Simulation summary

According to PBE0@PBE, high quartz (SiO2) (uniaxial [0001] strain of +1%, laterally clamped) has a calculated band gap of 8.1 eV. In experiments on unstrained SiO2 (quartz, P3121), the band gap is 9.0 eV (approximate). According to HSE06@PBE, BaMoS4 (space group I41/a) (-3% uniaxial strain along [001]) has a calculated band gap of 2.0 eV.